Computed values

Crystal	Space group	Case	Theory	Remark	γ_surf [J/m2]
Li2Ba2PSb	P-6m2	(11-20) surface, 9.4 Å film	SCAN+rVV10	doubtful: it includes the strain energy of another functional's geometry	0.7
GaCuAu₂Sc₄ (112̄0) surface	R3̄m, no. 166	film thickness 7.0 Å	HSE12s	doubtful: it includes the strain energy of another functional's geometry	1.3
FePt3	I4/mmm	(100) surface, 7.7 Å film	MEAM (force field)	-	2.6
AlYN₂ (010) surface	Pna2₁, no. 33	film thickness 3.5 Å	DFT (PBEsol)	-	1.4